Calculated properties

When Sn_3 supported on CH3-passivated Si(111), every top-layer Si atom capped by a single CH3 (unreacted adsorbed state) is calculated with PBEsol (remark: the same calculation in r2SCAN+rVV10 missed its lab check; may include a change of the surface itself), the energy of the heaped or upright form relative to the flat-lying form is -0.01 eV. We ran r2SCAN+rVV10 on Hf0.5Zr0.5O2:Sr (Pca2₁, 3.12% cation-site substitution, 1.56% of O sites vacant for charge balance) ((001)-oriented film at -1% epitaxial strain, biaxial, one Zr16Hf15SrO63 special quasirandom structure, uniform switching in which polar layers become spacers and vice versa) (remark: this method missed its lab check; real films switch at far lower fields) and found that its theoretical intrinsic coercivity from the steepest slope of the polarization-reversal path, forward is 11.7 MV/cm and its E_c (intrinsic, max. path slope, backward) is 10.4 MV/cm. When a C atom (bonded to H and 2 C, and to Co of the surface) of intact adsorbed MgCp2 on clean Co(0001) surface (coverage 1.19 × 10¹⁴ cm⁻²) is calculated with r2SCAN ΔSCF on r2SCAN+rVV10 geometries (remark: not checked against measurements; partly dissociated, with a bond stretched by over 18%; at best metastable, as a reacted form is lower), the core-level C 1s binding-energy shift (relative to C bonded to H, 2 C and Mg in gaseous MgCp2, after adding the adsorbate-free surface's work function) is -0.49 eV, the initial-state part of the C 1s shift (relative to C bonded to H, 2 C and Mg in gaseous MgCp2, after adding the adsorbate-free surface's work function) is 2.12 eV and the final-state (screening) part of the C 1s shift (relative to C bonded to H, 2 C and Mg in gaseous MgCp2, after adding the adsorbate-free surface's work function) is -2.61 eV. When the dissociation of adsorbed HCOOH into adsorbed HCOO and H on Ir(111) with 1.9 preadsorbed Cp ligands per nm² (surface cell area 1.61 nm²) is calculated with optB88-vdW//rev-vdW-DF2 (remark: the same calculation in rev-vdW-DF2 missed its lab check on clean surfaces' barriers; the layer has a lower arrangement that the search missed; the clean surface's cell may differ in width), the ΔE_a,app (covered − clean), with gas-phase reference states is -0.11 eV. We ran rev-vdW-DF2 on the reaction (CH3)2NNH2* → N(CH3)2* + NH2* on Mo(110) precovered with 1.1 PhMe per nm² (surface cell area 1.75 nm²) and found that its breaking N–N bond length in the transition state is 1.81 Å, its abs(ν_imag) at the TS, rigid slab is 527 cm⁻¹, its transition-state net Bader charge of the adsorbate is -0.26 e and its ZPE correction to E_a,fwd is -0.10 eV. We ran r2SCAN+rVV10 on a shorted Hf0.5Zr0.5O2-based FeCAP (Pca21 phase, (111) orientation) with Rh(111) electrodes (6 cation planes thick, ordered alloy, fcc Rh strained to fit the film, abrupt single-domain model, polarization counted from cubic fluorite, with 1/2 H added for each outermost cation at its top interface, polarized toward the top interface) (remark: not checked against measurements; includes any change in the interface's reconstruction) and found that its energy change from the stoichiometric interface, relative to H2 at 0 K, uncorrected is -0.52 eV per H added. When the reaction Al(CH3CH(CH2)CH3)2(EtCp)* → Al(CH3CH(CH2)CH3)(EtCp)* + CH3CH(CH2)CH3* on Al/Ru-terminated RuAl(110) is calculated with rev-vdW-DF2 (remark: this method missed its lab check), the saddle-point energy with respect to the gaseous reactant is -3.29 eV. When a Ga atom (bonded to 4 O; 3.34 Å from the defect) at interstitial H (charge +1; as a hydroxyl; nearest metals Zn at 2.3 Å, Zn at 2.3 Å, Ga at 2.4 Å, Zn at 2.5 Å and Ga at 3.0 Å) in amorphous gallium-zinc oxide (1:1 Ga:Zn) is calculated with r2SCAN (remark: not checked against measurements; a learned potential made the glass; without the cell's charged background, about 0.2 eV higher per unit of positive charge; with the core hole its sign may differ), the Ga 1s binding energy shift without final-state effects, relative to the Ga average in the defect-free film is -0.02 eV and the initial-state Ga 1s core-level shift (CLS) from the same atom's binding energy in the pristine structure is 0.41 eV. When gaseous AlMe(acac) (name: (acetylacetonato)(methyl)aluminium) is calculated with G0W0@ωB97X-D3(BJ)//ωB97X-D3(BJ) (remark: not checked against measurements), the BE of occupied level 7 (levels counted from the highest, degeneracies grouped) is 13.1 eV, the BE of occupied level 8 (levels counted from the highest, degeneracies grouped) is 13.1 eV, the BE of occupied level 9 (levels counted from the highest, degeneracies grouped) is 13.8 eV, the BE of occupied level 10 (levels counted from the highest, degeneracies grouped) is 14.2 eV, the BE of occupied level 11 (levels counted from the highest, degeneracies grouped) is 14.9 eV and the BE of occupied level 12 (levels counted from the highest, degeneracies grouped) is 14.9 eV. We ran PBEsol ΔSCF on r2SCAN+rVV10 geometries on a C atom (in C2H3O2; bonded to 2 O and C, and to C of the surface) of reacted acetic acid (split into C2H3O2 (on C and Si) and H (on C)) on bare 4H-SiC(11-20) (coverage 0.93 per nm²) (remark: other products may be lower) and found that its C 1s core ionization energy (relative to the vacuum level of the surface with no adsorbate, calibrated using one experimental peak) is 293.41 eV and its C 1s relative binding energy (substrate line set to zero) is 5.31 eV. We ran r2SCAN+rVV10//rev-vdW-DF2 on atomic H adsorbed on Si-terminated MnP-type RhSi(011) (axes b < a < c) precovered with 6.3 Cl per nm² (surface cell area 1.58 nm²) (remark: the same calculation in rev-vdW-DF2 missed its lab check on clean surfaces) and found that its energy of formation from H2(g) is -0.52 eV and its coverage-induced change in adsorption energy from the clean surface (positive if weaker) is -0.14 eV. We ran r2SCAN ΔSCF on r2SCAN+rVV10 geometries on a C atom (in C6H16HfN2; bonded to 3 H and N; one of 2 alike) of the adsorbed product of the step O-H* + O-Hf(NEtMe)3* → (O)2Hf(NEtMe)2* + HNEtMe (earlier: Hf(NEtMe)4 binds at O-H and loses NEtMe as HNEtMe) on amorphous HfO2 with 6.7 OH groups/nm² (coverage 0.84 × 10¹⁴ cm⁻²) (remark: not checked against measurements; one small patch, and a learned potential made the glass; the product may have lower forms) and found that its core-level C 1s binding-energy shift relative to C bonded to 3 H and N in gaseous Hf(NEtMe)4, a mean over 4 such atoms is -0.93 eV, its initial-state C 1s chemical shift relative to C bonded to 3 H and N in gaseous Hf(NEtMe)4, averaged over 4 such sites is -0.25 eV and its final-state relaxation contribution to the C 1s BE shift with respect to C bonded to 3 H and N in the gas-phase tetrakis(ethylmethylamido)hafnium molecule, averaged over 4 such atoms is -0.68 eV. We ran harmonic transition-state theory on rev-vdW-DF2 on Me-amd elimination, SiH3N(C(CH3)(NCH3))(CH3)* → Me-amd* + SiH3*, on Ni/Si-terminated NiSi(010) (b < a < c axis convention) (Me-amd: N,N'-dimethylacetamidinate) (remark: this method missed its lab check on barriers; it probably has a faster way to split) and found that its log10 k_fwd (s⁻¹) at 200 °C is 8.7, its log10 k_fwd (s⁻¹) at 300 °C is 9.4, its log10 k_fwd (s⁻¹) at 400 °C is 9.9 and its log10 of the fraction of gas-phase collisions with the surface that lead to reaction at 300 °C is 0.0. We ran r2SCAN on Zn interstitial in a-Na2Si2O5 (q = +2, mean over supercells) (remark: not checked against measurements; a learned potential made the glass; a lower path may be missing) and found that its ΔE‡ for 10 Å migration from the lowest-energy site is 1.77 eV. When the etch step O2(g) → 2 O (each on 2 Ru) (O2 breaking its O-O bond) on clean Ru(10-10) surface (0.92 nm² surface cell) is calculated with r2SCAN+rVV10 (remark: not checked against measurements; r2SCAN+rVV10's magnetism here may be an artefact), the binding energy of the reactant on the surface before reaction (negative if bound) is -2.61 eV and the energy of the product relative to the separated reactants is -5.57 eV. We ran r2SCAN with semicore states on an In atom (bonded to 6 O at 2.12 to 2.41 Å) in amorphous In-Zn oxide (In:Zn = 2:1) (defect-free, quenched sample 8) (remark: such values missed their lab check, which had only other elements; a learned potential made the glass; the sign means little, as η is near 1) and found that its ¹¹⁵In NQCC (C_Q) is 159 MHz. We ran r2SCAN ΔSCF on r2SCAN+rVV10 geometries on a surface Zn atom (bonded to 3 O, and to N of the adsorbate; 1.0 Å below the adsorbate-free surface's top heavy atom) beside intact adsorbed (3-dimethylaminopropyl)dimethylindium on amorphous InGaZnO4 with 6.9 OH per nm² (coverage 0.86 per nm²) (remark: its lab check passed, but had no case like this; one small patch, and a learned potential made the glass; the surface is metastable, as it has a lower form; partly dissociated, with a bond stretched by over 18%; its calibration, in a metal, may not carry over; a bond of the surface opens) and found that its Zn 2p3/2 core ionization energy (relative to the vacuum level of the surface with no adsorbate, calibrated using one experimental peak) is 1026.04 eV. When an N atom (bonded to 2 C and Al) of intact adsorbed Al(NMe2)3 on CoSi2(111) (bare, Si-Co-Si termination) (coverage 0.91 × 10¹⁴ cm⁻²) is calculated with PBEsol ΔSCF on r2SCAN+rVV10 geometries (remark: not checked against measurements; the hole is probably overscreened in this small cell), the core-level N 1s binding-energy shift (relative to N bonded to 2 C and Al in gaseous Al(NMe2)3, after adding the adsorbate-free surface's work function) is -0.56 eV. We ran ωB97X-D3(BJ) on the transition state of the gas-phase protolysis SiHFI2 + HF → SiF2I2 + H2 (singlet path) and found that its forming H–H bond length is 0.99 Å and its Mayer bond order for the newly forming hydrogen–hydrogen bond is 0.41. We ran r2SCAN+rVV10 on the reaction Nb-O + NH3 → Nb-NH2 + H-O of one molecule with one Nb-O bond in amorphous Nb2O5 (at one 1.86 Å bond picked for a low product, with the attacked Nb bonded to 5 O, and the leaving O to 2 Nb at an angle of 110° to the bond, at the transition state) (remark: a learned potential made the glass; other bonds change too; the attacked bond doesn't fully break) and found that its imaginary vibrational frequency with the remaining glass atoms frozen is 1121 cm⁻¹, its internuclear distance r between the attacked niobium and the leaving oxygen is 2.07 Å, its Nb–N_mol distance at the attacked Nb is 2.34 Å, its separation of the migrating hydrogen from the molecule-derived nitrogen is 1.27 Å and its distance between the leaving O and the transferred H is 1.27 Å. When the reaction Al-N + H2 → Al-H + H-N of one molecule with one Al-N bond in Al3O3N in non-crystalline form (via the lowest-energy TS located among the bonds studied) is calculated with r2SCAN+rVV10 (remark: barely checked against measurements; a learned potential made the glass; probably about 0.2 eV too low, to judge by coupled cluster on molecules; the search is unsure in glasses with a metal), the E_a (from the molecule's lowest state next to the bond) is 0.56 eV. When a near-interface O vacancy complexed with 2 F atoms at a-SiO2/β-Ga2O3(-201) (β-Ga2O3, 1.0 Å from interface 1) is calculated with HSE06 (remark: one site in one model), the net spin moment, q = 0 is 0.00 μB. When Ag substituting for Al at the Σ5 (310)[001] symmetric tilt grain boundary in θ-CuAl2 (with 1.1 solute atoms per square nanometre) is calculated with LAK + Landauer transport (remark: the same calculation in r2SCAN missed its lab check on pure metals' clean boundaries; may include another fault beside the boundary; may not be converged), the excess specific resistance relative to the clean boundary is 0.065 fΩ m², the specific resistance is 0.589 fΩ m², the electron reflection coefficient R (mean) is 34.9 % and the Landauer conductance per unit area is 0.5924 ×10¹⁵ S/m². When an O atom (of a hydroxyl; neighbours Ga at 1.92 Å (which has 4 O), In at 2.13 Å (6 O); H at 0.976 Å; 0.98 Å from the defect) at interstitial H (charge +1; as a hydroxyl; nearest metals Ga at 2.5 Å, In at 2.6 Å, Ga at 2.7 Å, Ga at 2.8 Å and In at 3.2 Å) in amorphous indium-gallium oxide (1:2 In:Ga) is calculated with r2SCAN with a full core hole (remark: such values missed their lab check; a learned potential made the glass), the chemical shift of the O K absorption edge onset vs. the same atom with the defect absent is 2.31 eV and the O K-edge absorption centroid shift relative to the same atom without the defect is 1.06 eV.